DFT results

Ti₃Nb₃Si₂ (titanium niobium silicide) in P2₁/m, no. 11, (2+2) SL by DFT (r2SCAN) => mean separation ⟨d⟩ between titanium and its 12 closest neighbors 2.845 Å, mean separation ⟨d⟩ between niobium and its 12 closest neighbors 2.870 Å
ordered Hf₀.₅Ti₀.₅Ag in P2₁/m, no. 11, (4+4) SL by DFT (r2SCAN) => mean separation ⟨d⟩ between titanium and its 12 closest neighbors 2.969 Å, mean separation ⟨d⟩ between hafnium and its 12 closest neighbors 3.056 Å
intermetallic ScTiAu₂ in P2/m, no. 10, (2+2) SL by DFT-PBEsol => mean separation ⟨d⟩ between titanium and its 12 closest neighbors 2.917 Å, mean separation ⟨d⟩ between scandium and its 12 closest neighbors 2.994 Å